Co2HfSi2 in I4/mmm, biaxially strained by +0.75% in the (100) plane / DFT-PBEsol / lowest optical phonon at the zone centre (negative if imaginary): 140.4 cm⁻¹
Li6SbAs in P4/nmm, (2,2) superlattice / DFT-PBEsol / formation energy: -0.66 eV per atom
Mg4SnSiO8 in F-43m / DFT-PBEsol / formation energy: -2.59 eV per atom
Pt6CdAg3 in Pm, biaxially strained by +2.25% in the (010) plane / HSE12s (remark: doubtful) / energy relative to the unstrained cell: 15.74 meV/atom
Rb4SeTe in R-3m, biaxially strained by -2.4% in the (11-20) plane / DFT-r2SCAN / static dielectric constant: 5.6
Na2S5 in C2/m / DFT-r2SCAN / hole mass (harmonic mean over directions): 0.500 m_e
In4AlN5 in R3m / PET-OMAD-S (machine-learned potential) / shear modulus (Hill average): 55.06 GPa / Young's modulus (Hill average): 146.1 GPa / elastic constant C11: 223.8 GPa / elastic constant C12: 99.41 GPa / elastic constant C13: 87.36 GPa / elastic constant C33: 270.5 GPa
Ag2ZnSiS2Se2 in Fmm2 / r2SCAN+SOC / formation energy: -0.51 eV per atom
Mo2Sn3Pb in Fmm2 / DFT-HSE06 / density of states within about 0.4 eV of the Fermi level: 0.306 states/eV per atom / shear modulus (Hill average): 90.44 GPa / Young's modulus (Hill average): 219.8 GPa / highest zone-centre vibration of the computed cell: 223.4 cm⁻¹ / energy of mixing from MoSn2 and MoPb2 in the I4/mcm structure: 10.01 meV/atom / Poisson's ratio (Hill average): 0.215
TaNiCo in P63/mmc / DFT-r2SCAN / computed band gap: 0.00 eV
Au2AgCuIn2 in C2 / MACE-MPA-0 (machine-learned potential) (remark: without LO-TO splitting) / highest zone-center phonon: 192 cm⁻¹
TiZr2MoN4 in P3m1 / BLYP (remark: doubtful: it includes the strain energy of another functional's geometry) / formation energy: -0.99 eV per atom
PdGa in P213 / DFT-PBEsol / bulk modulus: 157 GPa
YAgHfS4 in Imma / PET-OMAD-S+D3(BJ) (machine-learned potential) (remark: without LO-TO splitting) / highest zone-center phonon: 362 cm⁻¹
Ag2AlF5 in Immm / DFT-PBEsol / volume: 12.8 Å³ per atom
spinel nickel germanate, at 16 gigapascals / DFT-r2SCAN / volume: 9.3 Å³ per atom
AuPd in P3m1 / DFT-HSE06 / volume: 16.3 Å³ per atom
Sr3CaLi2 in P4/mmm / DFT-PBEsol / resistivity times mean free path, ρλ (in the basal plane): 19.73 10⁻¹⁶ Ω m² / resistivity times mean free path, ρλ (along c): 17.50 10⁻¹⁶ Ω m² / Poisson's ratio (Hill average): 0.250 / longitudinal speed of sound in a polycrystal: 3.367 km/s / transverse speed of sound in a polycrystal: 1.945 km/s / elastic Debye temperature: 188.1 K
Bi2S2Se in R-3m / rVV10 / bulk modulus: 38 GPa
Pb2SSe in I41/amd, at 2 gigapascals / WC (remark: without LO-TO splitting) / highest zone-center phonon: 202 cm⁻¹
Pd2InTi in P4/mmm / MACE-MPA-0 (machine-learned potential) / volume: 17.2 Å³ per atom
NbSnSSe3 in P3m1 / HSE06+D3(BJ) / computed band gap: 0.00 eV
CdSiPBi in I212121, ε_[010] = +1.2%, uniaxial / DFT-PBEsol / energy relative to the unstrained cell: 0.560 meV/atom / uniaxial stress, positive in tension: 0.577 GPa
Ag2In3 in P-3m1 / DFT-HSE06 / computed band gap: 0.00 eV